At the r2SCAN level, Hf replacing Ta in Co7Ta in Fm-3m, No. 225 (1/4 substitution) (remark: doubtful) shows a substitutional energy of -0.24 eV.

According to PET-OMat-S (machine-learned potential), Se substituting for S (site 4 of 5) in Sn2Mo2S7Te in Cm (1 in 28) has a substitutional energy of 0.20 eV.

At the r2SCAN+SOC level, Ga replacing In in InLa2SrN in P2/m, No. 10 (1/6 substitution) shows a substitutional energy of 0.49 eV.

According to PET-OMat-S+D3(BJ) (machine-learned potential), Sn substituting for In (site 1 of 5) in In5AlP4Sb2 in P1 (1 in 20) has a substitutional energy of 0.13 eV.

According to HSE06, Si replacing Al in AlIn2Zr in I4/mmm, No. 139 (1/9 substitution) has a substitutional energy of 0.07 eV.

At the r2SCAN+rVV10 level, Pt substituting for Pb in rock-salt PbTe in Fm-3m (1 in 16) (remark: doubtful) shows a substitutional energy of 2.32 eV.

At the r2SCAN level, Ga replacing Be (site 1 of 2) in Be2MgTe3 in Cc, No. 9 (1/12 substitution) shows a substitutional energy of 1.25 eV.

According to r2SCAN, N substituting for O in Ca6Mg2O in Fm-3m (1 in 4) has a substitutional energy of 3.03 eV.

According to HSE06, Cs substituting for Ba in Ba2BiTaO6 in R-3 (1 in 8) (remark: doubtful: it includes the strain energy of another functional's geometry) has a substitutional energy of 4.13 eV.

According to r2SCAN+rVV10, Pb substituting for In in BaInSnH in P3m1 (1 in 9) (remark: doubtful) has a substitutional energy of 1.05 eV.

At the MS0 level, Au substituting for Pd (site 3 of 3) in Pt3Pd5 in R-3m (1 in 20) (remark: doubtful: it includes the strain energy of another functional's geometry) shows a substitutional energy of 0.08 eV.

At the MACE-MPA-0 (machine-learned potential) level, Pb replacing In in In2Se in P6_3/mmc, No. 194 (1/16 substitution) shows a substitutional energy of 0.21 eV.

At the SevenNet-0 (machine-learned potential) level, Hf replacing Ta in Al2RhTa in P4/mmm, No. 123 (1/8 substitution) (remark: doubtful: it relaxed to a cell whose proportions differ from the given one's by over 8%) shows a substitutional energy of 0.00 eV.

According to PET-OMat-S+D3(BJ) (machine-learned potential), Si substituting for In (site 1 of 4) in In4Te2SeS in R3m (1 in 16) has a substitutional energy of 0.92 eV.

At the r2SCAN+rVV10 level, Pb replacing Si (4-fold site) in benitoite-type BaSi4O9 (1/8 substitution) shows a substitutional energy of 7.76 eV.

At the r2SCAN+SOC level, Zn replacing Ga (next to 1 Fe and 10 Ga) in Ga12FeMn in Amm2, No. 38 (1/24 substitution) (remark: doubtful: it includes the strain energy of another functional's geometry) shows a substitutional energy of -0.40 eV.

According to optB86b-vdW, W replacing Mo in Al12Mo in Im-3, No. 204 (1/4 substitution) (remark: doubtful: it includes the strain energy of another functional's geometry) has a substitutional energy of 0.49 eV.

At the PBEsol level, Sb replacing Si in Ga5Ba5Si in P-6m2, No. 187 (1/4 substitution) (remark: doubtful) shows a substitutional energy of -1.98 eV.

At the LDA level, Hf substituting for W in WMn4Ru in F-43m (1 in 4) (remark: doubtful: it includes the strain energy of another functional's geometry) shows a substitutional energy of -0.29 eV.

According to r2SCAN, Pb substituting for Ag in AgCu4Al3 in Pmma (1 in 4) (remark: doubtful) has a substitutional energy of 1.76 eV.

According to r2SCAN, Ag replacing Mn (next to 1 Fe, 1 Mn, 8 Ni and 2 Pt) in Ni8Pt3Fe3Mn2 in Pm, No. 6 (1/4 substitution) has a substitutional energy of 1.53 eV.

According to BEEF-vdW, Si replacing Ga (next to 8 Ga and 4 Hf) in Ga5HfMg2 in C2/m, No. 12 (1/20 substitution) (remark: doubtful: it includes the strain energy of another functional's geometry) has a substitutional energy of 0.28 eV.

At the PBEsol level, Ga substituting for Al (site 3 of 3) in Sr2Au3AgAl4 in C222 (1 in 12) shows a substitutional energy of -0.04 eV.

According to LDA, Ni replacing Cu in stannite HgCu2SiTe4 in I-42m, No. 121 (1/10 substitution) has a substitutional energy of 0.65 eV.

At the BEEF-vdW level, Mn replacing Ni in Au3Ni in C2/m, No. 12 (1/8 substitution) (remark: doubtful: it includes the strain energy of another functional's geometry) shows a substitutional energy of -0.59 eV.

At the r2SCAN level, Si replacing C in Nb2C in P-3m1, No. 164 (1/9 substitution) shows a substitutional energy of 3.24 eV.

At the r2SCAN+rVV10 level, Zn replacing Al in AlCd2LiSe4 in I-4, No. 82 (1/5 substitution) shows a substitutional energy of 2.26 eV.

According to r2SCAN+SOC, Al replacing Ga in GaAu3Sr2 in Pmm2, No. 25 (1/4 substitution) (remark: doubtful: it includes the strain energy of another functional's geometry) has a substitutional energy of 0.11 eV.

At the MACE-MPA-0+D3(BJ) (machine-learned potential) level, Re replacing Ga in 2H-GaS (1/16 substitution) shows a substitutional energy of 3.04 eV.

According to PET-OMat-S (machine-learned potential), Zn substituting for P in a sheet of AgP2VS6 (1 in 4) (remark: not the ground state) has a substitutional energy of 1.03 eV.

According to HSE06, Ir replacing Ti in ilmenite-type TiZnO3 (1/8 substitution) has a substitutional energy of 8.28 eV.

At the r2SCAN level, Al substituting for Hf in HfSi2 in C2/c (1 in 10) shows a substitutional energy of 3.77 eV.